Simulation summary

Cs2BaO2 [P-1, no. 2] by SCAN+rVV10 (remark: doubtful: it includes the strain energy of another functional's geometry) => E_f -1.81 eV atom⁻¹
CaPdPO6 [P312, no. 149] by r2SCAN+rVV10 => V/N 11.3 Å³ per atom